Calculated properties

Crystal; Method; Remark; Result; lab value
SrF2(111) [Fm-3m]/CdS(111)B [F-43m], coincidence cell 3; r2SCAN+rVV10 with HSE06 band edges; -; "hole barrier from SrF2 into CdS -3.99 eV; electron barrier from CdS into SrF2 2.97 eV"; -
BaF2(110) [Fm-3m]/YNiSb(110) [F-43m]; r2SCAN+rVV10 with HSE06 band edges; -; "hole barrier from BaF2 into YNiSb -5.62 eV; electron barrier from YNiSb into BaF2 2.81 eV"; -
NaCl(100) [Fm-3m]/WS2(0001) [P63/mmc]; r2SCAN+rVV10 with HSE06 band edges; -; "hole barrier from NaCl into WS2 -2.19 eV; electron barrier from WS2 into NaCl 2.99 eV"; -
LiF(100) [Fm-3m]/BeAl2O4(100) [Pnma]; r2SCAN+rVV10 with HSE06 band edges; -; "hole barrier from LiF into BeAl2O4 -3.16 eV; electron barrier from BeAl2O4 into LiF 0.287 eV"; -
TiO2(112) [I41/amd]/Bi2SiO5(100) [Cmc21]; r2SCAN+rVV10 with HSE06 band edges; -; "hole barrier from TiO2 into Bi2SiO5 -0.0357 eV; electron barrier from Bi2SiO5 into TiO2 -0.181 eV"; -
MgCl2(0001) [P-3m1]/ZnGeN2(100) [Pna21]; r2SCAN+rVV10 with HSE06 band edges; -; "hole barrier from MgCl2 into ZnGeN2 -2.39 eV; electron barrier from ZnGeN2 into MgCl2 1.35 eV"; -
P-43m Cu3TaTe4(110) on Fd-3m C(110); r2SCAN+rVV10 with HSE06 band edges; -; "hole barrier from Cu3TaTe4 into C 1.19 eV; electron barrier from C into Cu3TaTe4 -2.48 eV"; -
BaF2(110) [Fm-3m]/Y3TaO7(100) [C2221], coincidence cell 2; r2SCAN+rVV10 with HSE06 band edges; -; "hole barrier from BaF2 into Y3TaO7 -2.84 eV; electron barrier from Y3TaO7 into BaF2 0.931 eV"; -
NaCl(100) [Fm-3m]/As2Te3(100) [C2/m]; r2SCAN+rVV10 with HSE06 band edges; -; "hole barrier from NaCl into As2Te3 -2.69 eV; electron barrier from As2Te3 into NaCl 3.33 eV"; -
KBr(100) [Fm-3m]/InGaSb2(001) [P-4m2] [zincblende (100)], coincidence cell 2; r2SCAN+rVV10 with HSE06 band edges; -; "hole barrier from KBr into InGaSb2 -3.47 eV; electron barrier from InGaSb2 into KBr 1.93 eV"; -
RbCl(110) [Fm-3m]/HgCdTe2(100) [P-4m2] [zincblende (110)], coincidence cell 2; r2SCAN+rVV10 with HSE06 band edges; -; "hole barrier from RbCl into HgCdTe2 -3.41 eV; electron barrier from HgCdTe2 into RbCl 2.45 eV"; -
NaCl(100) [Fm-3m]/BaTiO3(11-20) [R3m]; r2SCAN+rVV10 with HSE06 band edges; -; "hole barrier from NaCl into BaTiO3 -0.565 eV; electron barrier from BaTiO3 into NaCl 2.45 eV"; -
YF3(010) [Pnma]/ZrO2(110) [Fm-3m]; r2SCAN+rVV10 with HSE06 band edges; -; "hole barrier from YF3 into ZrO2 -3.44 eV; electron barrier from ZrO2 into YF3 1.88 eV"; -
ZnO(11-20) [P63mc]/ZrS3(001) [P21/m]; r2SCAN+rVV10 with HSE06 band edges; -; "hole barrier from ZnO into ZrS3 0.253 eV; electron barrier from ZrS3 into ZnO 0.808 eV"; -
RbCl(100) [Fm-3m]/SrGd2O4(001) [Pnma]; r2SCAN+rVV10 with HSE06 band edges; 4f levels left out; "hole barrier from RbCl into SrGd2O4 -1.66 eV; electron barrier from SrGd2O4 into RbCl -0.455 eV"; -
CdS(100) [F-43m]/CsPbBr3(010) [Pnma]; r2SCAN+rVV10 with HSE06 band edges; -; "hole barrier from CdS into CsPbBr3 -0.872 eV; electron barrier from CsPbBr3 into CdS -0.430 eV"; -
CaTe(100) [Fm-3m]/RbNdSe2(10-14) [R-3m]; r2SCAN+rVV10 with HSE06 band edges; 4f levels left out; "hole barrier from CaTe into RbNdSe2 0.997 eV; electron barrier from RbNdSe2 into CaTe 0.512 eV"; -
R-3c AlF3(01-12) on P2/c ScNbO4(010); r2SCAN+rVV10 with HSE06 band edges; -; "hole barrier from AlF3 into ScNbO4 -2.86 eV; electron barrier from ScNbO4 into AlF3 2.75 eV"; -
BaF2(111) [Fm-3m]/ZnTe(111)B [F-43m], coincidence cell 2; r2SCAN+rVV10 with HSE06 band edges; -; "hole barrier from BaF2 into ZnTe -4.73 eV; electron barrier from ZnTe into BaF2 2.07 eV"; -
GaN(11-20) [P63mc]/SiO2(101) [P41212], coincidence cell 2; r2SCAN+rVV10 with HSE06 band edges; -; "hole barrier from GaN into SiO2 1.96 eV; electron barrier from SiO2 into GaN -2.40 eV"; the interface of GaN with SiO2: valence band offset 2 eV (GaN's edge is the higher, MBE film, in situ XPS/UPS), conduction band offset 3.6 eV (SiO2's edge is the higher, plasma oxidation of Si, XPS)
SrTiO3(110) [Pm-3m]/CuScO2(11-22) [P63/mmc], coincidence cell 3; r2SCAN+rVV10 with HSE06 band edges; -; "hole barrier from SrTiO3 into CuScO2 -1.34 eV; electron barrier from CuScO2 into SrTiO3 -1.65 eV"; -
CuCl(100) [F-43m]/AlGaN2(100) [Pmc21] [wurtzite (11-20)]; r2SCAN+rVV10 with HSE06 band edges; -; "hole barrier from CuCl into AlGaN2 0.569 eV; electron barrier from AlGaN2 into CuCl -1.46 eV"; -
InGaO3(11-20) [P63/mmc]/GeTe(100) [Fm-3m]; r2SCAN+rVV10 with HSE06 band edges; -; "hole barrier from InGaO3 into GeTe -3.53 eV; electron barrier from GeTe into InGaO3 -0.516 eV"; -
GeO2(10-10) [P3121]/ZnGa2O4(111) [Fd-3m]; r2SCAN+rVV10 with HSE06 band edges; -; "hole barrier from GeO2 into ZnGa2O4 -1.37 eV; electron barrier from ZnGa2O4 into GeO2 -0.353 eV"; -